DFT results

* InHg2RbSe4 in I222: DFT (LDA) average volume per atom 29.1 Å³ per atom
* GaIn2AsSb2 in Cm: PET-OMat-S (machine-learned potential) lowest zone-center optical phonon frequency (negative if imaginary) 34.61 cm⁻¹
* CdPdF6 in R-3: DD-RSH-CAM computed VBM–CBM gap 7.21 eV
* InGaBAlP4 in Pm, -1.2% uniaxial strain along [001]: MACE-MPA-0 (machine-learned potential) lowest zone-center optical phonon frequency (negative if imaginary) 68.05 cm⁻¹